Computed values

orthorhombic CsRbLi2Hg2Se4 (Cmm2, orthorhombic) | DFT (PBEsol) | Debye temperature ΘD from the average sound velocity 138.8 K
ZrInAl2 (I-4m2) | DFT (PBEsol) | bulk modulus 101 GPa
rhombohedral Mg2Zn3Se2Te3 (R3m, rhombohedral) | DFT (r2SCAN) | electron effective mass 0.19 m_0
cubic Cd6TiO8 (Fm-3m, cubic) | LDA+U | Voigt–Reuss–Hill shear modulus 48.10 GPa | polycrystalline Young's modulus (Hill) 130.1 GPa | elastic modulus C11 211.2 GPa | elastic modulus C12 114.2 GPa | elastic modulus C44 47.84 GPa
WC-type MoC | DFT (PBEsol) | mean density of states in a window of roughly ±0.4 eV centred on EF 0.229 states/eV per atom | Voigt–Reuss–Hill shear modulus 259.0 GPa | polycrystalline Young's modulus (Hill) 630.9 GPa | elastic modulus C11 658.7 GPa | elastic modulus C12 222.9 GPa | elastic modulus C13 177.5 GPa
rhombohedral In4GaP2Sb3 (R3m, rhombohedral), +1.6% (0001) biaxial strain | DFT (PBEsol) | cell volume per atom 30 Å3/atom
orthorhombic HfZr2In9 (Fmmm, orthorhombic) | r²SCAN+SOC | mean density of states in a window of roughly ±0.4 eV centred on EF 0.351 states/eV per atom | E_mix (ref. ZrIn3 and HfIn3, both I4/mmm) -0.051 meV atom⁻¹
Al2Ni3As (R-3m), on the lattice of Mg2Ni3As | optB88-vdW (remark: doubtful: the average over energy may be far from the value at the Fermi level itself, and can even change the other way) | mean density of states in a window of roughly ±0.2 eV centred on EF 0.557 states/eV per atom